Calculated properties

hybrid DFT (HSE06) run on O-deficient site (V_O) with added N close to the a-Al2O3/a-InGaZnO4 interface, in the amorphous Al2O3, 0.6 Å away from interface 1 (remark: one site in one model; a lower structure may be missing; includes a wider rearrangement of the stack; not checked against measurements) finished: binding energy (positive if bound) relative to a free N atom (charge +2 before and after) = 1.16 eV
DFT (r2SCAN) run on V_O with added N near the a-SiO2/a-InGaZnO4 interface (model 2), in the amorphous InGaZnO4, 3.2 Å away from interface 1 (remark: one site in one model; not checked against measurements) finished: binding energy (positive if bound) relative to a free N atom (charge +1 before and after) = 3.74 eV, binding energy (positive if bound) relative to a free N atom (charge 0 before and after) = 4.43 eV, binding energy (positive if bound) relative to a free N atom (Fermi level at the CBM of amorphous InGaZnO4) = 5.68 eV